formula & space group & system & functional & remark & result & observed \\
\hline
La$_6$CuSe$_5$ & #12 & - & HSE06 & - & density of states within about 0.4 eV of the Fermi energy 0.472 states/eV per atom & - \\
MgTaPt2 & - & (110) film, about 12 Å thick & HISS & - & calculated band gap 0.00 eV & - \\
Al7As6Sb & R3m & neutral Al vacancy (site 2 of 7), 42-atom cell & r2SCAN & - & average nearest-neighbor outward relaxation at the defect site -0.502 angstrom; maximum host-atom displacement 2.052 angstrom & - \\
rock-salt NbC & - & substitutional barium on the niobium site (BaNb), 1 in 16 & LAK & - & density of states within about 0.4 eV of the Fermi energy 0.338 states/eV per atom & - \\
ordered LiBr$_{0.5}$I$_{0.5}$(010) & #8 & 8.6 Å film & HISS & - & electron affinity χ 1.77 eV & - \\
SrNi$_2$In$_2$ & #12 & - & r2SCAN & - & density of states within about 0.2 eV of the Fermi energy 0.635 states/eV per atom & - \\
NiPS(100) & #29 & 10.9 Å film & HSE12s & doubtful: it includes the strain energy of another functional's geometry & surface energy per unit area 0.13 J/m² & - \\
Pd$_3$PtAu$_2$Zn$_2$ & #107 & - & PBEsol & - & atomic volume 14.8 A^3/atom & - \\
BaMg3La2 & P4/mmm & neutral O interstitial, 24-atom cell, from the pure elements & LDA & doubtful: it includes the strain energy of another functional's geometry & formation energy -5.61 eV & - \\
Co$_3$RhPt$_2$Al$_8$ & #8 & - & r2SCAN & - & ρ 7.621 g cm⁻³; average nearest-neighbor distance 2.435 angstrom; a-axis length 13.39 angstrom; b-axis length 4.107 angstrom; unit cell dimension c 7.130 angstrom; interaxial angle β in the conventional cell 100.2 degrees & - \\
akimotoite (MgSiO$_3$) & #148 & substitutional bromine on the oxygen site (BrO), 2.38% Br & HSE06 & - & calculated max. energy gap near E$_F$ 4.290 eV; calculated gap between the highest occupied and lowest unoccupied levels 2.233 eV; total spin moment m$_s$ of the cell 1 μB; largest local spin magnetic moment μ$_{spin}$ 0.174 μB & undoped MgSiO3 (enstatite, Pbca): band gap 8.8 eV (300 K, normal-incidence specular reflectance) \\
Ti$_3$Rh$_2$Pd(110) & #123 & 8.2 Å film & MS1 & - & electron work function 4.17 eV & - \\
Al$_4$CO$_4$ & #36 & substitutional tellurium on the aluminum site (TeAl) (site 3 of 3), 1 in 24 & HSE06 & - & a-axis length 5.780 angstrom; b-axis length 8.538 angstrom; unit cell dimension c 9.158 angstrom; doped-site bond distance d$_{avg}$, averaged over the 4 nearest neighbours 2.230 angstrom; atomic volume change ΔΩ/Ω$_0$ 1.292 % & - \\
ordered Cs$_{1.5}$Rb$_{0.5}$NaAs(11-20) & #156 & 13.5 Å film & MS-B86bl & - & electron affinity χ 1.89 eV & - \\
InAl$_2$P$_3$ & #156 & neutral phosphorus vacancy defect (VP) (site 4 of 6), 48-atom cell & r2SCAN & doubtful: the moment doesn't fit the electron count, so bands are partly filled on this k-mesh & total spin moment m$_s$ of the cell 0.556 μB; largest local spin magnetic moment μ$_{spin}$ 0.052 μB & - \\
Yb$_2$GdIn$_3$ & #164 & - & r2SCAN & 4f moments left out & net spin moment 1.21 μB/atom & - \\
AuCu$_6$In$_2$ & #12 & - & PET-OMat-S (machine-learned potential) & - & atomic volume 14.7 A^3/atom & - \\
ordered TaWS$_{3.5}$Se$_{0.5}$ & #8 & substitutional phosphorus on the sulfur site (PS) (site 7 of 7), 1 in 21 & r2SCAN+D3(BJ) & - & a-axis length 15.46 angstrom; b-axis length 3.265 angstrom; unit cell dimension c 11.32 angstrom; doped-site bond distance d$_{avg}$, averaged over the 3 nearest neighbours 2.417 angstrom; atomic volume change ΔΩ/Ω$_0$ -0.158 % & - \\
SnGe$_2$Te$_3$ & #156 & neutral germanium vacancy defect (VGe) (site 1 of 2), 24-atom cell, from the pure elements & optB88-vdW & doubtful: it includes the strain energy of another functional's geometry & formation energy 0.42 eV & - \\
CrSeI & #59 & sheet, 1 layer & HSEsol & - & largest local spin magnetic moment μ$_{spin}$ 3.136 μB & - \\
Mg$_3$PtGa$_3$Ge$_2$ & #189 & - & r2SCAN & - & density of states within about 0.4 eV of the Fermi energy 0.192 states/eV per atom & - \\
Ca$_3$Cu$_2$Mn$_2$Sb$_4$ & #164 & neutral antimony self-interstitial ($\mathrm{Sb_{i}}$), 33-atom cell, from the pure elements & PBEsol & doubtful & formation energy 0.36 eV & - \\
Ta$_2$Al & - & (101) film, about 10 Å thick, with Ga for the outermost Al & WC & - & density of states within about 0.2 eV of the Fermi energy 0.820 states/eV per atom & - \\
Pb4SnTe5 & I4/mmm & (001) surface, 16.0 Å film & HSEsol & - & ionization energy 4.63 eV & - \\
TaW$_3$S$_2$Se$_6$ & #187 & substitutional phosphorus on the selenium site (PSe) (site 1 of 3), 1 in 18 & rVV10 & - & density of states within about 0.4 eV of the Fermi energy 0.189 states/eV per atom & - \\
ZrSeTe & - & substitutional bismuth on the selenium site (BiSe) in a sheet, 1 in 12 & MS-PBEl & doubtful: it includes the strain energy of another functional's geometry & substitution energy 2.34 eV & - \\
Nb5Te & C2/m & I substituting for Te, 1 in 4 & r2SCAN+D3(BJ) & - & substitution energy 1.73 eV & - \\
GaI2 & C2 & (100) surface, 20.6 Å film & rMS-RPBEl & - & ionization energy 6.46 eV & - \\
ScCu$_4$P$_2$ & #136 & - & HSE06 & - & density of states within about 0.4 eV of the Fermi energy 0.193 states/eV per atom & - \\
Rh$_2$CuAl(110) & #225 & 10.4 Å film & PET-MAD-S 1.6 (machine-learned potential) & - & surface energy per unit area 2.18 J/m² & - \\
Ga$_2$BAs$_3$(100) & #119 & 9.4 Å film & r2SCAN & - & electron affinity χ 4.67 eV & - \\
YbSn3 & Pm-3m & (111) surface, 10.7 Å film & r2SCAN & - & surface energy per unit area 0.51 J/m² & - \\